Calculated properties

LaAu9Bi2 (C2/m), point defect Si_Bi, sublattice concentration 1/6 by PBEsol -> mean density of states in a window of roughly ±0.4 eV centred on EF 0.420 states/eV per atom